In experiments on Ge (γ, tP12, P43212), the density is 5880 kg/m³ (metastable, decompressed from high pressure). In experiments on unstrained Ge (st12, P43212), a = 5.93, c = 6.98 Å. When ST12 Ge ((100) in-plane biaxial strain of -1.5%) is calculated with HSE06, the lattice constant c is 6.957 Å, the density is 5.984 g/cm³, the mean distance to the nearest neighbour is 2.460 Å, the shortest distance from Ge to its first shell of neighbours is 2.458 Å, the longest distance from Ge to its first shell of neighbours is 2.497 Å and the strain normal to the (100) plane is 0.410 %.